PtIr<sub>3</sub>Ba<sub>2</sub> (R-3m)
functional: GGA-PBEsol
density ρ: 14.60 g/cm3
mean nearest-neighbour (NN) spacing: 2.905 Å
unit-cell edge length a: 5.475 Å
c-axis lattice parameter: 13.76 Å
mean Ba–neighbor distance (16 nearest neighbors): 3.274 Å

USbAsO<sub>6</sub> (Cm), superlattice with a 1 + 1 repeat
functional: r²SCAN+D3(BJ)
density ρ: 6.863 g/cm3
mean nearest-neighbour (NN) spacing: 1.862 Å
unit-cell edge length a: 13.22 Å
length of lattice vector b: 3.983 Å
c-axis lattice parameter: 5.003 Å
interaxial angle β in the conventional cell: 103.0 °

CoCr<sub>2</sub> (Fd-3m)
functional: r²SCAN
density ρ: 8.043 g/cm3
mean nearest-neighbour (NN) spacing: 2.414 Å
unit-cell edge length a: 6.456 Å
mean Co–neighbor distance (16 nearest neighbors): 2.706 Å

GaAu<sub>2</sub> (I4/mmm)
functional: GGA-PBEsol
density ρ: 15.38 g/cm3
mean nearest-neighbour (NN) spacing: 2.775 Å

CsCl-type AlIr
functional: GGA-PBEsol
density ρ: 13.62 g/cm3
mean nearest-neighbour (NN) spacing: 2.589 Å
unit-cell edge length a: 2.989 Å
mean Ir–neighbor distance (8 nearest neighbors): 2.589 Å
expt.: density 13.709 g/cm³ (X-ray), a = 2.988 Å (B2, Ir-rich, nominal 49 at.% Al, ingot alloy, XRD)

AuAgTi<sub>2</sub> (P2/m), superlattice with a 2 + 2 repeat
functional: r²SCAN
density ρ: 9.776 g/cm3
mean nearest-neighbour (NN) spacing: 2.821 Å
unit-cell edge length a: 4.980 Å
length of lattice vector b: 2.948 Å
c-axis lattice parameter: 9.267 Å
interaxial angle β in the conventional cell: 90.19 °

YGe2 (P6/mmm)
functional: r²SCAN
density ρ: 6.021 g/cm3
mean nearest-neighbour (NN) spacing: 2.744 Å
unit-cell edge length a: 4.365 Å
c-axis lattice parameter: 3.915 Å
mean Ge–neighbor distance (3 nearest neighbors): 2.520 Å
expt.: a = 3.935, c = 4.139 Å (AlB2 type)

α-manganese(II) selenide
functional: r²SCAN
remark: not the ground state
density ρ: 5.437 g/cm3
mean nearest-neighbour (NN) spacing: 2.735 Å
unit-cell edge length a: 5.469 Å
mean Mn–neighbor distance (6 nearest neighbors): 2.735 Å
expt.: density 5.45 g/cm³, a = 5.45 Å (α, cF8)

gadolinium indate (P-3m1), superlattice with a 2 + 2 repeat
functional: GGA-PBEsol
density ρ: 8.155 g/cm3
mean nearest-neighbour (NN) spacing: 2.239 Å
unit-cell edge length a: 3.605 Å
c-axis lattice parameter: 11.58 Å
mean Gd–neighbor distance (7 nearest neighbors): 2.360 Å
mean In–neighbor distance (7 nearest neighbors): 2.329 Å

Nb<sub>2</sub>TaGe<sub>2</sub> (P4/mbm)
functional: r²SCAN
density ρ: 10.24 g/cm3
mean nearest-neighbour (NN) spacing: 2.608 Å
unit-cell edge length a: 6.835 Å
c-axis lattice parameter: 3.555 Å
mean Ge–neighbor distance (9 nearest neighbors): 2.674 Å

MgBaSbH (P4/nmm)
functional: HSE
density ρ: 4.603 g/cm3
mean nearest-neighbour (NN) spacing: 2.782 Å
unit-cell edge length a: 4.642 Å
c-axis lattice parameter: 9.523 Å
mean Sb–neighbor distance (4 nearest neighbors): 2.888 Å

HfZnO<sub>3</sub> (R3c)
functional: HSE
density ρ: 8.434 g/cm3
mean nearest-neighbour (NN) spacing: 2.012 Å
unit-cell edge length a: 5.277 Å
mean Hf–neighbor distance (6 nearest neighbors): 2.080 Å

NiIr<sub>3</sub>La<sub>2</sub>As<sub>2</sub>P<sub>2</sub> (P2), superlattice with a 2 + 2 repeat
functional: r²SCAN
density ρ: 10.52 g/cm3
mean nearest-neighbour (NN) spacing: 2.551 Å
unit-cell edge length a: 6.040 Å
length of lattice vector b: 6.185 Å
c-axis lattice parameter: 9.506 Å
interaxial angle β in the conventional cell: 90.05 °

InCu<sub>2</sub>Cr (Fm-3m)
functional: GGA-PBEsol
density ρ: 8.553 g/cm3
mean nearest-neighbour (NN) spacing: 2.646 Å
unit-cell edge length a: 6.111 Å
mean Cu–neighbor distance (8 nearest neighbors): 2.646 Å

MnNiN (P2/m), 1 + 1 superlattice
functional: GGA-PBEsol
density ρ: 7.642 g/cm3
mean nearest-neighbour (NN) spacing: 1.857 Å
unit-cell edge length a: 4.339 Å
length of lattice vector b: 2.763 Å
c-axis lattice parameter: 4.636 Å
interaxial angle β in the conventional cell: 93.40 °

Mg2Zn2S2SeTe (Pmm2), 1 + 1 superlattice
functional: HSE
density ρ: 3.830 g/cm3
mean nearest-neighbour (NN) spacing: 2.457 Å
unit-cell edge length a: 4.076 Å
length of lattice vector b: 4.135 Å
c-axis lattice parameter: 11.58 Å
mean Zn–neighbor distance (4 nearest neighbors): 2.477 Å

WVO<sub>4</sub> (Pmn2<sub>1</sub>), superlattice with a 2 + 2 repeat
functional: r²SCAN
density ρ: 7.215 g/cm3
mean nearest-neighbour (NN) spacing: 1.911 Å
unit-cell edge length a: 2.851 Å
length of lattice vector b: 9.914 Å
c-axis lattice parameter: 4.866 Å
mean V–neighbor distance (6 nearest neighbors): 1.991 Å

PtAlMo<sub>6</sub> (Pm-3), superlattice with a 1 + 1 repeat
functional: r²SCAN
density ρ: 10.78 g/cm3
mean nearest-neighbour (NN) spacing: 2.526 Å
unit-cell edge length a: 4.972 Å
mean Al–neighbor distance (12 nearest neighbors): 2.770 Å
mean Pt–neighbor distance (12 nearest neighbors): 2.790 Å

Pd2AlGa (P4/mmm), 2 + 2 superlattice
functional: r²SCAN
density ρ: 8.943 g/cm3
mean nearest-neighbour (NN) spacing: 2.643 Å
unit-cell edge length a: 3.060 Å
c-axis lattice parameter: 12.28 Å
mean Al–neighbor distance (8 nearest neighbors): 2.637 Å
mean Ga–neighbor distance (8 nearest neighbors): 2.669 Å

CdZnS<sub>2</sub> (P4/mmm), superlattice with a 3 + 3 repeat
functional: r²SCAN
density ρ: 5.443 g/cm3
mean nearest-neighbour (NN) spacing: 2.523 Å
unit-cell edge length a: 3.758 Å
c-axis lattice parameter: 15.67 Å
mean Cd–neighbor distance (6 nearest neighbors): 2.691 Å
mean Zn–neighbor distance (6 nearest neighbors): 2.595 Å

Sn3Ge3S2Se2Te2 (Pmm2), 1 + 1 superlattice
functional: r²SCAN
density ρ: 5.474 g/cm3
mean nearest-neighbour (NN) spacing: 2.733 Å
unit-cell edge length a: 4.059 Å
length of lattice vector b: 5.953 Å
c-axis lattice parameter: 13.20 Å
mean Ge–neighbor distance (6 nearest neighbors): 3.011 Å

La2Lu2SiGeO (I4mm), 1 + 1 superlattice
functional: r²SCAN
density ρ: 7.606 g/cm3
mean nearest-neighbour (NN) spacing: 2.633 Å
unit-cell edge length a: 4.478 Å
c-axis lattice parameter: 16.21 Å
mean Ge–neighbor distance (9 nearest neighbors): 3.164 Å
mean Si–neighbor distance (9 nearest neighbors): 3.146 Å

Al<sub>2</sub>PtIr (Fm-3m), superlattice with a 1 + 1 repeat
functional: r²SCAN
density ρ: 13.13 g/cm3
mean nearest-neighbour (NN) spacing: 2.627 Å
unit-cell edge length a: 6.066 Å
mean Ir–neighbor distance (8 nearest neighbors): 2.627 Å
mean Pt–neighbor distance (8 nearest neighbors): 2.627 Å

CrRu2Ga2 (I4/mmm)
functional: r²SCAN
density ρ: 9.535 g/cm3
mean nearest-neighbour (NN) spacing: 2.572 Å
unit-cell edge length a: 3.094 Å
c-axis lattice parameter: 14.32 Å
mean Ga–neighbor distance (12 nearest neighbors): 2.732 Å